{"compound": "orthorhombic OsCl4 (osmium(IV) chloride)", "space_group": "Cmmm, orthorhombic", "system": "bismuth at the osmium position (Bi_Os), substituted fraction x = 1/6", "method": "r²SCAN+D3(BJ)", "substitutional energy [eV]": -1.24}
{"compound": "δ-Pd2Al3", "system": "silicon at the palladium position (Si_Pd), substituted fraction x = 1/18", "method": "PET-OMAD-S (machine-learned potential)", "substitutional energy [eV]": 2.46}
{"compound": "L12 TiCo3", "space_group": "Pm-3m, cubic", "system": "antimony at the cobalt position (Sb_Co), substituted fraction x = 1/24", "method": "DFT (PBEsol)", "remark": "doubtful", "substitutional energy [eV]": -0.50}
{"compound": "stannite-type Cu2HgSiTe4", "system": "ruthenium at the silicon position (Ru_Si), substituted fraction x = 1/5", "method": "r2SCAN meta-GGA", "substitutional energy [eV]": 0.90}